DFT results

- LaCoBC (P4/nmm, no. 129), neutral B-on-C antisite defect, periodic cell with 32 atoms: PBEsol+DMFT largest lasting moment of a d shell in the paramagnet 0.402 μB, largest instantaneous moment of a d shell 1.475 μB
- Ca2NbNi3As4 (C222, no. 21): PBEsol+DMFT largest lasting moment of a d shell in the paramagnet 0.257 μB, largest instantaneous moment of a d shell 1.780 μB
- Fe3Pt4Cu (P4/mmm, no. 123): PBEsol+DMFT largest lasting moment of a d shell in the paramagnet 2.589 μB, largest instantaneous moment of a d shell 2.822 μB
- Tl4Cr2F2ICl5 (C2/m): PBEsol+DMFT largest lasting moment of a d shell in the paramagnet 3.904 μB, largest instantaneous moment of a d shell 3.944 μB